Calculated properties

Within r2SCAN+rVV10 shifted to the HSE06 gap, KAc2Cl7 (space group R-3m) is found to have a direct absorption edge (α = 1 μm⁻¹) of 6.42 eV, a computed absorption onset energy minus bandgap of 0.05 eV, a direct absorption edge (α = 10 μm⁻¹) of 6.68 eV, an absorption coefficient at 589 nm from direct transitions of 0.00 per μm and an ideal solar conversion efficiency of a 0.5 micron thick PV cell without phonon-assisted absorption of 0.0 %.
Within r2SCAN+rVV10, UO2(H2PO2)2·H2O (space group P21/c) is found to have a computed smallest direct band-gap energy Eg,dir of 2.84 eV and a computed band gap with SOC of 2.57 eV.